Relaxed structures from a DFT study of an In vacancy near the interface of Al2O3 on In-terminated InP(001)

They can include metastable forms and reference structures, such as a clean host or a free molecule. Learned potentials proposed many of the starting structures, and made any amorphous part.

A periodic cell (Al116H4In111O196P96, net moment 1 μB), relaxed in HSE06:
523
Lattice="11.8136 11.8136 0 -11.8136 11.8136 0 0.3338 0.4991 31.6408" pbc="T T T"
In -5.374 5.723 0.016
In -5.373 17.547 0.02
O -3.931 10.83 0.1
O 7.893 10.84 0.109
In -11.285 11.964 0.071
In 0.528 11.961 0.081
In -2.818 3.082 0.169
In 2.754 3.347 0.24
In -0.316 6.33 0.178
In -2.817 14.9 0.157
In 2.762 15.159 0.243
In -0.313 18.156 0.179
In -5.722 11.859 0.435
In 6.099 11.859 0.457
In -2.878 9.242 0.905
In 8.944 9.251 0.915
In -8.859 9.116 0.983
In 2.955 9.118 1.006
P 4.53 4.77 1.584
P 4.54 16.58 1.591
P -1.509 4.672 1.726
P -4.377 13.604 1.713
P 7.444 13.607 1.742
P -1.503 16.49 1.711
P 1.558 1.734 1.829
P -4.476 7.497 1.785
P 7.341 7.507 1.789
P 1.568 13.545 1.834
P 1.374 7.442 1.869
P -1.162 10.785 1.875
P 10.661 10.796 1.88
P 1.384 19.262 1.86
P -7.246 10.655 2.048
P 4.571 10.656 2.077
In 0.034 3.217 3.211
In 3.079 6.098 3.246
In -2.82 12.145 3.219
In 9.01 12.146 3.248
In 0.05 15.048 3.197
In -5.886 15.108 3.158
In 5.932 15.119 3.188
In 3.095 17.929 3.24
In -2.948 6.12 3.286
In 0.058 9.136 3.345
In -2.929 17.945 3.273
In 0.08 20.962 3.339
In -5.81 9.015 3.374
In 6.011 9.01 3.399
In -8.814 12.172 3.39
In 2.998 12.18 3.417
P 1.568 4.64 4.725
P -4.29 10.599 4.701
P 7.539 10.596 4.723
P -4.403 16.491 4.747
P 1.577 16.483 4.712
P -1.412 19.435 4.744
P -1.395 1.798 4.804
P -4.414 4.694 4.8
P -7.357 7.626 4.812
P -1.445 7.617 4.76
P 4.448 7.603 4.814
P -10.227 10.601 4.821
P 1.564 10.592 4.823
P -7.254 13.621 4.758
P -1.408 13.62 4.753
P 4.557 13.639 4.785
In 0.088 6.148 6.194
In -2.884 9.131 6.248
In 8.991 9.137 6.245
In -5.785 12.077 6.179
In 0.05 12.108 6.225
In 6.023 12.071 6.191
In -2.871 15.078 6.217
In 0.13 18 6.201
In 0.097 0.285 6.268
In -2.902 3.235 6.259
In 3.038 3.206 6.256
In 5.979 6.147 6.259
In -5.843 6.2 6.303
In -8.769 9.146 6.3
In 3.022 9.122 6.292
In 3.048 15.084 6.265
P -1.395 4.706 7.714
P 4.509 4.666 7.747
P 1.529 7.625 7.721
P 7.467 7.668 7.689
P -7.259 10.639 7.717
P -1.423 10.619 7.724
P 4.532 10.614 7.699
P 7.456 13.541 7.719
P -4.327 13.569 7.67
P 1.566 13.568 7.694
P -1.37 16.541 7.684
P 1.568 19.478 7.746
P 1.622 1.718 7.786
P -4.386 7.732 7.789
P 10.469 10.595 7.754
P 4.482 16.574 7.791
In -2.822 18.047 9.148
In 0.075 3.204 9.186
In -2.883 6.191 9.178
In 3.02 6.152 9.187
In 0.048 9.119 9.178
In 5.986 9.126 9.179
In 3.033 12.08 9.167
In 8.943 12.063 9.182
In -2.86 12.152 9.182
In -5.753 15.036 9.178
In 5.974 15.034 9.179
In 0.123 15.08 9.158
In -5.882 9.203 9.31
In -8.714 12.029 9.289
In 3.066 18.11 9.303
In 0.171 20.977 9.274
P -4.361 4.707 10.64
P 4.512 7.622 10.642
P 1.532 10.601 10.63
P -1.335 13.578 10.632
P 4.492 13.561 10.648
P -4.314 16.573 10.611
P -1.4 1.721 10.657
P 1.566 4.665 10.666
P -1.44 7.676 10.676
P 7.464 10.585 10.655
P 1.557 16.563 10.669
P -1.365 19.481 10.676
P -10.128 10.567 10.827
P -4.448 10.864 10.781
P -7.048 13.458 10.771
P -7.344 7.813 10.872
In -2.841 15.07 12.027
In -2.875 3.228 12.098
In 3.054 3.161 12.133
In -5.817 6.188 12.138
In 6.01 6.176 12.135
In 2.982 9.079 12.065
In 8.933 9.107 12.136
P -5.775 12.138 12.119
In 0.08 12.067 12.146
In 5.998 12.096 12.099
In 11.886 12.056 12.145
In 3.015 15.053 12.108
In 0.057 6.156 12.151
In -2.953 9.147 12.16
In 0.092 18.012 12.181
In -8.581 9.391 12.68
P -4.431 13.504 13.314
P 4.477 10.561 13.466
P 1.525 1.764 13.594
P -1.4 4.655 13.622
P 4.507 4.669 13.566
P -4.321 7.602 13.648
P 1.528 7.65 13.62
P 7.507 7.601 13.643
P -1.44 10.578 13.594
P 10.378 10.562 13.627
P 1.519 13.608 13.588
P 7.468 13.589 13.568
P -1.414 16.471 13.618
P 4.496 16.496 13.592
P 1.543 19.485 13.691
In -6.083 9.158 14.717
In -8.801 11.78 14.662
In 3.045 12.068 14.905
In 2.999 6.106 15.037
In 5.987 9.179 14.956
In -3.006 12.039 14.981
In -5.942 14.879 14.997
In -0.049 9.037 15.108
In 8.919 12.104 15.053
In 5.947 15.003 15.064
In 2.972 17.904 15.081
In 0.041 3.191 15.157
In -2.846 6.088 15.159
In 0.001 14.991 15.152
In -2.885 17.864 15.163
In -0.069 20.816 15.16
P -4.693 10.702 16.32
P -7.248 13.122 16.311
P 4.6 7.585 16.412
P 1.409 10.748 16.353
P 4.648 13.288 16.447
P 4.584 19.38 16.425
P 1.379 22.544 16.368
P 7.274 10.77 16.459
P 1.587 4.667 16.585
P -1.5 13.427 16.558
P 10.396 13.471 16.632
P -4.444 16.317 16.564
P 7.435 16.397 16.623
P 1.526 16.467 16.6
P -1.332 7.475 16.723
P -1.363 19.222 16.748
In -3.102 9.106 17.437
In 2.954 9.108 17.427
In 2.926 20.898 17.421
In 8.781 9.089 17.524
In -8.777 14.634 17.595
In 3.022 14.716 17.656
In -5.531 6.414 17.947
In 6.292 6.394 17.924
In 0.263 12.257 18.114
In -3.044 14.744 18.107
In 0.287 0.418 18.159
In 8.814 14.781 18.151
O 1.481 7.937 18.34
In 0.494 6.14 18.448
In -5.809 12.1 18.394
O 1.459 19.73 18.357
In 6.031 12.143 18.458
In 0.45 17.947 18.462
O -4.544 8.081 18.573
O 7.255 8.073 18.572
O 1.48 2.003 18.758
O 1.455 13.821 18.761
O -4.103 13.167 19.105
O 7.748 13.199 19.143
O -7.423 15.079 19.107
O 4.393 15.097 19.159
H -2.266 15.795 19.234
H -2.244 4.019 19.294
O -9.142 10.094 19.293
O 2.68 10.108 19.291
O -3.219 10.209 19.275
O 8.6 10.186 19.347
O 3.319 5.947 19.652
Al 1.303 8.977 19.732
O -7.522 12.455 19.718
O 3.316 17.759 19.676
Al 1.294 20.781 19.741
O -6.191 10.23 19.781
O 5.618 10.225 19.802
O 4.302 12.463 19.752
O 0.649 4.565 19.892
Al -4.691 9.263 19.891
Al 7.109 9.252 19.902
O 0.639 16.373 19.907
O -5.801 17.592 19.922
O 6.014 17.607 19.95
Al 4.535 4.771 19.959
O -0.393 9.33 19.997
O -0.348 11.774 20.022
Al 4.542 16.601 20.001
O -0.406 21.134 20.008
O 11.485 11.766 20.076
Al 1.084 2.89 20.219
Al 1.074 14.699 20.233
Al -1.758 10.612 20.272
Al 10.067 10.618 20.321
Al -7.859 10.809 20.302
Al 3.958 10.814 20.315
O -0.127 6.913 20.601
O -0.134 18.722 20.62
Al -7.474 14.002 20.716
Al 4.339 14.013 20.746
Al -3.908 13.194 20.923
O -0.438 2.438 21.002
Al 7.919 13.209 20.957
O -0.448 14.239 21.008
Al 3.033 6.762 21.128
O 2.232 8.291 21.084
O -5.609 13.962 21.098
O 6.208 13.969 21.123
Al 3.025 18.577 21.148
O 2.223 20.103 21.097
O 2.555 2.895 21.208
O 2.546 14.709 21.223
O -2.342 12.219 21.298
O 9.48 12.231 21.329
Al 0.384 5.464 21.378
O -4.709 8.198 21.359
O 7.114 8.183 21.363
Al 0.382 17.273 21.392
Al -5.67 6.68 21.519
Al 6.147 6.665 21.5
Al -0.885 8.308 21.474
O -2.311 9.486 21.536
Al -0.883 20.119 21.498
O -7.112 15.792 21.551
O 4.697 15.794 21.588
O -2.288 21.315 21.595
Al -0.486 12.555 21.743
O -3.326 14.832 21.668
O 8.491 14.845 21.696
Al 11.329 12.578 21.781
O -8.672 10.616 21.968
O 3.137 10.618 21.97
Al -1.596 3.226 22.128
O 2.052 5.609 22.115
O 4.491 6.868 22.113
O -4.557 11.936 22.129
O 7.259 11.939 22.145
Al -1.606 15.029 22.131
Al -5.164 15.45 22.096
Al 6.651 15.458 22.123
O 2.045 17.421 22.133
O 4.485 18.681 22.13
O -7.58 12.942 22.317
O 4.231 12.947 22.34
O -0.946 4.862 22.393
O -0.952 16.665 22.394
O -10.619 12.686 22.541
O 1.185 12.682 22.534
O -4.942 17.216 22.523
O 6.866 17.226 22.541
Al 3.015 4.041 22.571
O -1.99 7.362 22.621
Al 2.116 9.222 22.607
Al 3.01 15.855 22.589
O -1.995 19.167 22.631
Al 2.119 21.038 22.615
Al -3.39 8.534 22.651
O 0.297 9.019 22.665
Al -3.39 20.345 22.668
O 0.301 20.831 22.682
Al -5.909 12.856 22.801
Al 5.904 12.858 22.816
Al -2.909 11.502 22.987
Al 8.906 11.495 23.006
Al -9.003 12.102 22.982
Al 2.802 12.1 22.989
O -1.012 11.423 23.152
O 10.804 11.431 23.19
O -0.891 2.278 23.449
O -0.9 14.108 23.467
O -5.361 14.458 23.546
Al -1.624 6 23.644
O 6.448 14.461 23.57
Al -1.621 17.802 23.645
O 1.563 3.693 23.753
O 4.099 4.721 23.847
O 2.843 8.071 23.768
O -3.306 9.953 23.82
O 8.494 9.95 23.842
O 1.56 15.501 23.766
O 2.846 19.887 23.776
Al 0.977 2.009 23.943
Al 3.77 6.532 23.947
Al 0.957 13.821 23.939
O 4.093 16.533 23.872
O -4.251 7.688 24.009
O 7.554 7.678 24.018
Al -0.089 10.195 23.952
Al 3.774 18.347 23.97
Al -0.084 22.008 23.968
Al -4.65 6 24.239
O 1.742 10.298 24.211
O -3.037 12.894 24.151
O 8.774 12.897 24.16
Al -4.635 17.796 24.223
O 1.748 22.117 24.219
O -2.945 5.182 24.447
O -2.943 16.982 24.442
O -9.069 13.014 24.53
O 2.734 13.001 24.539
O -0.151 6.332 24.593
O -5.716 12.231 24.579
O 6.097 12.226 24.593
O -0.153 18.139 24.599
Al -4.539 13.534 24.778
Al 7.273 13.529 24.796
Al 1.129 5.074 24.855
O 5.253 6.81 24.857
Al 1.131 16.887 24.864
O 5.269 18.644 24.854
Al 10.227 13.449 25.108
Al -1.594 13.457 25.116
Al 2.357 8.941 25.231
Al 2.36 20.759 25.237
Al -3.676 8.948 25.268
Al 8.129 8.939 25.282
O 0.2 1.416 25.411
O 2.568 5.92 25.37
O -0.857 9.56 25.401
O 0.192 13.22 25.41
Al 4.978 16.343 25.388
Al -6.845 16.387 25.384
O -5.098 16.56 25.406
O 6.717 16.559 25.411
O 2.563 17.742 25.382
O -0.857 21.366 25.412
O -5.488 9.565 25.583
O 6.318 9.555 25.589
O -2.41 7.583 25.747
O -2.414 19.391 25.754
Al -3.364 4.125 25.904
Al -0.495 7.752 25.865
Al -3.367 15.94 25.91
Al -0.495 19.561 25.869
O -1.663 3.317 25.986
Al 5.367 8.145 26.04
Al -6.44 8.158 26.044
O -1.663 15.135 26.001
Al -5.77 11.243 26.061
Al 6.042 11.234 26.072
Al -8.168 13.21 26.051
Al 3.642 13.189 26.056
O -7.268 14.79 26.127
O 4.555 14.76 26.135
O -4.039 14.298 26.222
O 7.772 14.3 26.236
O 3.687 8.729 26.348
O 0.99 4.275 26.446
O 1.202 8.302 26.37
O 1.205 20.113 26.372
O 3.692 20.552 26.351
O -2.129 12.282 26.503
O 9.688 12.278 26.503
O 0.993 16.086 26.454
O -7.276 11.83 26.742
O 4.533 11.812 26.753
O -3.254 9.721 26.876
O 8.553 9.719 26.884
Al -1.578 10.518 26.875
Al 10.232 10.515 26.88
Al 0.71 0.975 26.995
O 4.452 5.331 27.016
Al 0.709 12.786 26.994
O 4.458 17.125 27.009
Al 2.571 5.082 27.133
Al 2.575 16.892 27.14
Al -0.445 3.591 27.245
O -0.76 6.539 27.203
Al -2.524 6.647 27.234
O -5.289 7.452 27.245
O 0.21 11.174 27.243
O -0.76 18.351 27.21
Al -2.525 18.461 27.243
O 0.213 22.988 27.241
O 6.515 7.457 27.253
O -9.463 13.248 27.299
O 2.35 13.239 27.306
Al -0.441 15.405 27.254
O -3.213 5.054 27.441
O -4.913 12.085 27.417
O 6.899 12.083 27.425
O -3.222 16.872 27.443
Al -3.429 13.112 27.596
Al 8.386 13.108 27.598
Al 2.563 8.085 27.741
Al 2.565 19.895 27.739
Al -7.047 15.466 27.887
Al 4.77 15.451 27.894
O -0.306 1.997 28.049
O 1.892 6.425 28.1
O -0.302 13.809 28.053
O 1.895 18.236 28.107
Al -4.175 8.868 28.24
Al 7.631 8.871 28.25
Al 5.509 6.333 28.274
Al 5.519 18.135 28.262
O 3.026 3.792 28.36
O -1.025 9.43 28.417
O 3.03 15.598 28.363
O -1.028 21.249 28.422
O 4.118 7.556 28.548
Al -6.456 12.185 28.534
Al 5.358 12.17 28.548
O 4.125 19.357 28.533
Al 0.241 6.138 28.56
O -5.738 9.68 28.629
O 6.069 9.691 28.64
O -6.964 13.9 28.628
O 4.85 13.887 28.639
O 6.12 16.439 28.643
O -5.703 16.451 28.65
Al 0.243 17.952 28.566
O -2.998 7.482 28.656
O -3.314 14.508 28.747
O -3 19.299 28.663
O -0.16 4.433 28.821
Al 0.383 10.372 28.774
O 8.524 14.503 28.751
O -0.158 16.246 28.83
O 1.974 21.343 28.847
Al 0.383 22.189 28.774
O 1.973 9.528 28.854
Al -8.783 13.741 28.927
Al 3.032 13.73 28.933
Al -3.978 16.083 28.918
Al 7.848 16.075 28.916
O 9.189 12.149 29.056
O -2.622 12.156 29.056
O 3.661 11.942 29.337
O -8.15 11.952 29.326
Al -1.158 13.038 29.431
Al 10.645 13.047 29.428
Al -6.662 8.55 29.559
Al 5.146 8.56 29.572
Al -1.824 8.409 29.67
O -3.35 9.558 29.742
Al -1.827 20.229 29.675
O -0.36 7.108 29.82
O 8.457 9.558 29.752
O -0.362 18.926 29.823
O -5.736 7.082 29.942
O 6.077 7.094 29.949
O -0.03 11.713 29.913
O -0.034 23.534 29.909
Al -8.808 10.507 29.955
Al 2.999 10.502 29.971
Al -3.795 11.218 29.983
Al 8.018 11.22 29.993
O -5.392 12.041 30.027
O 6.421 12.042 30.046
O 1.719 2.156 30.147
Al 0.557 3.504 30.179
O 1.721 13.963 30.153
Al 0.563 15.315 30.185
O -3.719 4.832 30.633
O -3.722 16.654 30.633
O -0.924 2.507 30.73
O -7.663 9.375 30.701
O 4.148 9.376 30.721
O -0.921 14.317 30.73
H -7.549 14.899 30.853
H 4.275 14.905 30.854
O 1.269 4.745 31.209
O 1.279 16.553 31.212
O -1.448 8.463 31.422
O 2.115 10.849 31.443
O -9.696 10.854 31.425
O -1.443 20.288 31.426
